Formula, Symmetry, Method, Result
gallium vanadate (GaVO₄), "P2₁/c, #14", r²SCAN, energy of formation -2.3 eV/atom
palladium phosphide sulfide (PdPS), "Pbcn, #60", HSE06+D3, energy of formation -0.6 eV/atom
Ga2MoS2, P63/mmc, vdW-DF-cx, net moment 0.0 μB/atom
RuS2, Pnnm, r²SCAN, "strength of the strongest infrared line 361 km/mol per formula unit; strength per volume of all the infrared lines 20.67 km/mol per Å³; share of the strongest infrared line in the strength of all 38 %; highest vibration at Γ, without the longitudinal shift 471 cm⁻¹"
AlReGe, "I4mm, #107", r²SCAN, net moment 0.0 μB/atom
LuYGaSbO7, Imma, HSE, calculated least direct gap 4.37 eV
RhCo₇Sc₈, "Pm-3m, #221", LDA, volume 14 Å³/atom
PtGeO₄, "P2/m, #10", r²SCAN, density 9.06 g/cm³; energy above competing phases 40 meV/atom; cohesive energy 4.63 eV/atom